First-principles data

Si on Hf's site near the interface of monoclinic HfO2(001) on amorphous SiO2, 5.8 Å into the monoclinic HfO2 from interface 1, at a site bonded to 7 O by HISS (remark: one site in one model; a metastable level in HSE06; includes a wider rearrangement of the stack; involves a charge at which the stack's own anions bond to each other; its depth differs with its charge; the same calculation in HSE06 missed its lab check) -> (+2/+1) charge transition level above the VBM of monoclinic HfO2 1.88 eV